amorphous Al2O3 with 7.2 OH per nm², reaction HCOOH → O2CH* + H* (by O-H scission), 1.11 nm² cell
functional: r2SCAN+rVV10
remark: one patch of a glass that a learned potential made; the slab has a lower form
Bader partial charge on the reacting Al atom in the transition-state structure: 2.60 e
Bader partial charge on the reacting H atom in the transition-state structure: 0.63 e